Within DFT-r2SCAN, BiCa$_2$GaO$_6$ (space group P2$_1$/c, No. 14) is found to have a modulus of rigidity (G) of 75 GPa and a tensile modulus of 193 GPa.